MgSe4Zn3 (P-43m), Au in an interstitial position, chemically ordered alloy by r2SCAN with HSE06 band edges (remark: a lower state may be missing; such peaks were too low in GaN) => emission peak if radiative (hole capture at charge -1) 1.87 eV
zircon-type ZrSiO4, Re on the Si site by r2SCAN with HSE06 band edges (remark: such peaks were too low in GaN) => emission peak if radiative (hole capture at charge 0) 2.73 eV